DFT results

formula & space group & system & theory & remark & energy relative to the Cm order with 20% unlike pairs [meV/atom] \\
\hline
WV$_{2}$O$_{8}$ & P1 & P1 ordered phase, 75% dissimilar pairs & HSE06 & doubtful: it includes the strain energy of another functional's geometry & 4.417 \\